| Crystal | Space group | System | Method | Remark | Result |
|---|---|---|---|---|---|
| magnesium oxide | - | point defect Hᵢ, in the most stable geometry along its diffusion pathway | r2SCAN | a rival form or path lies close; not checked against measurements | lowest principal value of the elastic dipole (positive if it expands the crystal) (charge +1, Fermi level at the valence band top) 1.5 eV; middle principal value of the elastic dipole (positive if it expands the crystal) (charge +1, Fermi level at the valence band top) 6.9 eV; highest principal value of the elastic dipole (positive if it expands the crystal) (charge +1, Fermi level at the valence band top) 6.9 eV |
| theta-Al2O3 | C2/m | F on O's site, in its lowest form at each charge | DD-r2SCAN | not checked against measurements | lowest principal value of the elastic dipole (positive if it expands the crystal) (charge -1, Fermi level at the valence band top) -1.3 eV; middle principal value of the elastic dipole (positive if it expands the crystal) (charge -1, Fermi level at the valence band top) 7.8 eV; highest principal value of the elastic dipole (positive if it expands the crystal) (charge -1, Fermi level at the valence band top) 18.8 eV |
| 4H-SiC | P63mc | vacancy of C, in its lowest form at each charge | HSE06 | not checked against measurements | lowest principal value of the elastic dipole (positive if it expands the crystal) (charge +1, Fermi level at the valence band top) -5.8 eV; middle principal value of the elastic dipole (positive if it expands the crystal) (charge +1, Fermi level at the valence band top) -5.7 eV; highest principal value of the elastic dipole (positive if it expands the crystal) (charge +1, Fermi level at the valence band top) 6.0 eV |
| β-silicon nitride | P6₃/m, #176 | point defect Mn_Si, most stable configuration of each charge state | r2SCAN | the supercell may bias an open shell's anisotropy; not checked against measurements | lowest principal value of the elastic dipole (positive if it expands the crystal) (charge 0) 3.2 eV; middle principal value of the elastic dipole (positive if it expands the crystal) (charge 0) 4.8 eV; highest principal value of the elastic dipole (positive if it expands the crystal) (charge 0) 13.7 eV |
| aluminum nitride | - | (Vac_N–Hᵢ) defect complex, most stable configuration of each charge state | r2SCAN | not checked against measurements | lowest principal value of the elastic dipole (positive if it expands the crystal) (charge -1, Fermi level at the valence band top) -0.9 eV; middle principal value of the elastic dipole (positive if it expands the crystal) (charge -1, Fermi level at the valence band top) 3.8 eV; highest principal value of the elastic dipole (positive if it expands the crystal) (charge -1, Fermi level at the valence band top) 8.0 eV |
| beta-gallium oxide | C2/m, #12 | point defect Gaᵢ, most stable configuration of each charge state | r2SCAN | not checked against measurements | lowest principal value of the elastic dipole (positive if it expands the crystal) (charge +3, Fermi level at the valence band top) 11.7 eV; middle principal value of the elastic dipole (positive if it expands the crystal) (charge +3, Fermi level at the valence band top) 17.8 eV; highest principal value of the elastic dipole (positive if it expands the crystal) (charge +3, Fermi level at the valence band top) 25.7 eV |
| monoclinic ZrO2 | P21/c | Os on Zr's site, in its lowest form at each charge | r2SCAN | the supercell may bias an open shell's anisotropy; not checked against measurements | lowest principal value of the elastic dipole (positive if it expands the crystal) (charge 0) -8.8 eV; middle principal value of the elastic dipole (positive if it expands the crystal) (charge 0) -0.8 eV; highest principal value of the elastic dipole (positive if it expands the crystal) (charge 0) 2.9 eV |
| m-hafnium oxide | - | point defect Irᵢ, most stable configuration of each charge state | HSE06 | the supercell may bias an open shell's anisotropy; not checked against measurements | lowest principal value of the elastic dipole (positive if it expands the crystal) (charge +2, Fermi level at the valence band top) 5.2 eV; middle principal value of the elastic dipole (positive if it expands the crystal) (charge +2, Fermi level at the valence band top) 15.0 eV; highest principal value of the elastic dipole (positive if it expands the crystal) (charge +2, Fermi level at the valence band top) 19.9 eV |
| gallium nitride | - | (Ge_Ga–Vac_Ga) defect complex, most stable configuration of each charge state | HSE06 | not checked against measurements | lowest principal value of the elastic dipole (positive if it expands the crystal) (charge 0) 0.0 eV; middle principal value of the elastic dipole (positive if it expands the crystal) (charge 0) 1.3 eV; highest principal value of the elastic dipole (positive if it expands the crystal) (charge 0) 4.6 eV |
| C | Fd-3m | Nb on C's site, in its lowest form at each charge | HSE06 | - | lowest principal value of the elastic dipole (positive if it expands the crystal) (charge 0) 40.8 eV; middle principal value of the elastic dipole (positive if it expands the crystal) (charge 0) 40.8 eV; highest principal value of the elastic dipole (positive if it expands the crystal) (charge 0) 50.9 eV |
| HZO | Pc, #7 | point defect F_O, chemically ordered alloy, most stable configuration at every charge state | r2SCAN | the supercell may bias an open shell's anisotropy; not checked against measurements | lowest principal value of the elastic dipole (positive if it expands the crystal) (charge 0) 0.7 eV; middle principal value of the elastic dipole (positive if it expands the crystal) (charge 0) 2.7 eV; highest principal value of the elastic dipole (positive if it expands the crystal) (charge 0) 7.7 eV |
| cassiterite (tin dioxide) | - | point defect Ga_Sn, most stable configuration of each charge state | HSE06 | the supercell may bias an open shell's anisotropy; not checked against measurements | lowest principal value of the elastic dipole (positive if it expands the crystal) (charge +1, Fermi level at the valence band top) -11.6 eV; middle principal value of the elastic dipole (positive if it expands the crystal) (charge +1, Fermi level at the valence band top) -3.5 eV; highest principal value of the elastic dipole (positive if it expands the crystal) (charge +1, Fermi level at the valence band top) 8.0 eV |
| quartz (silica) | P3₂21, #154 | point defect Ptᵢ, most stable configuration of each charge state | HSE06 | not checked against measurements | lowest principal value of the elastic dipole (positive if it expands the crystal) (charge +2, Fermi level at the valence band top) -6.5 eV; middle principal value of the elastic dipole (positive if it expands the crystal) (charge +2, Fermi level at the valence band top) 4.7 eV; highest principal value of the elastic dipole (positive if it expands the crystal) (charge +2, Fermi level at the valence band top) 7.6 eV |
| gallium arsenide | - | (Cu_Ga–Vac_As) defect complex, most stable configuration of each charge state | DD-r2SCAN | - | lowest principal value of the elastic dipole (positive if it expands the crystal) (charge +1, Fermi level at the valence band top) 2.5 eV; middle principal value of the elastic dipole (positive if it expands the crystal) (charge +1, Fermi level at the valence band top) 7.9 eV; highest principal value of the elastic dipole (positive if it expands the crystal) (charge +1, Fermi level at the valence band top) 7.9 eV |
| C54-titanium disilicide | - | point defect Mn_Ti | RPBE | not checked against measurements | lowest principal value of the elastic dipole (positive if it expands the crystal) -7.9 eV; middle principal value of the elastic dipole (positive if it expands the crystal) -7.8 eV; highest principal value of the elastic dipole (positive if it expands the crystal) -6.3 eV |
| InGaZnO4 | P2/m | vacancy of O next to a vacancy of Zn, with its cations ordered, in its lowest form at each charge | DD-r2SCAN | the supercell may bias an open shell's anisotropy; not checked against measurements | lowest principal value of the elastic dipole (positive if it expands the crystal) (charge +1, Fermi level at the valence band top) -2.1 eV; middle principal value of the elastic dipole (positive if it expands the crystal) (charge +1, Fermi level at the valence band top) 2.0 eV; highest principal value of the elastic dipole (positive if it expands the crystal) (charge +1, Fermi level at the valence band top) 7.7 eV |
| zinc oxide | - | (F_O–Na_Zn) defect complex, most stable configuration of each charge state | HSE06 | not checked against measurements | lowest principal value of the elastic dipole (positive if it expands the crystal) (charge 0) 6.5 eV; middle principal value of the elastic dipole (positive if it expands the crystal) (charge 0) 7.5 eV; highest principal value of the elastic dipole (positive if it expands the crystal) (charge 0) 7.9 eV |
| α-quartz germanium dioxide | - | point defect Asᵢ, in the most stable geometry along its diffusion pathway | r2SCAN | a rival form or path lies close; not checked against measurements | lowest principal value of the elastic dipole (positive if it expands the crystal) (charge +3, Fermi level at the valence band top) -0.8 eV; middle principal value of the elastic dipole (positive if it expands the crystal) (charge +3, Fermi level at the valence band top) 0.5 eV; highest principal value of the elastic dipole (positive if it expands the crystal) (charge +3, Fermi level at the valence band top) 9.6 eV |
| zinc blende SiGe | - | point defect Y_Si, chemically ordered alloy, most stable configuration at every charge state | DD-r2SCAN | not checked against measurements | lowest principal value of the elastic dipole (positive if it expands the crystal) (charge -1, Fermi level at the valence band top) 4.6 eV; middle principal value of the elastic dipole (positive if it expands the crystal) (charge -1, Fermi level at the valence band top) 8.8 eV; highest principal value of the elastic dipole (positive if it expands the crystal) (charge -1, Fermi level at the valence band top) 8.8 eV |
| titanium nitride | - | (Ta_Ti–Vac_Ti) defect complex, in the most stable geometry along its diffusion pathway | PBEsol | not checked against measurements | lowest principal value of the elastic dipole (positive if it expands the crystal) -1.3 eV; middle principal value of the elastic dipole (positive if it expands the crystal) -0.9 eV; highest principal value of the elastic dipole (positive if it expands the crystal) -0.4 eV |
| BN | F-43m | P on N's site next to a vacancy of N, in the lowest form on its migration path | HSE06 | not checked against measurements | lowest principal value of the elastic dipole (positive if it expands the crystal) (charge +1, Fermi level at the valence band top) 10.0 eV; middle principal value of the elastic dipole (positive if it expands the crystal) (charge +1, Fermi level at the valence band top) 28.3 eV; highest principal value of the elastic dipole (positive if it expands the crystal) (charge +1, Fermi level at the valence band top) 30.2 eV |
| rhodium | - | (Pd_Rh–Vac_Rh) defect complex, in the most stable geometry along its diffusion pathway | PBEsol | a rival form or path lies close; this method missed its lab check | lowest principal value of the elastic dipole (positive if it expands the crystal) -7.1 eV; middle principal value of the elastic dipole (positive if it expands the crystal) -7.1 eV; highest principal value of the elastic dipole (positive if it expands the crystal) -6.6 eV |
| aluminum arsenide | - | point defect Clᵢ, in the most stable geometry along its diffusion pathway | PBEsol | not checked against measurements | lowest principal value of the elastic dipole (positive if it expands the crystal) (charge +1, Fermi level at the valence band top) 5.1 eV; middle principal value of the elastic dipole (positive if it expands the crystal) (charge +1, Fermi level at the valence band top) 5.7 eV; highest principal value of the elastic dipole (positive if it expands the crystal) (charge +1, Fermi level at the valence band top) 18.0 eV |
| anatase titanium dioxide | - | point defect Hᵢ, in the most stable geometry along its diffusion pathway | HSE06 | a rival form or path lies close; not checked against measurements | lowest principal value of the elastic dipole (positive if it expands the crystal) (charge +1, Fermi level at the valence band top) 2.4 eV; middle principal value of the elastic dipole (positive if it expands the crystal) (charge +1, Fermi level at the valence band top) 3.7 eV; highest principal value of the elastic dipole (positive if it expands the crystal) (charge +1, Fermi level at the valence band top) 4.9 eV |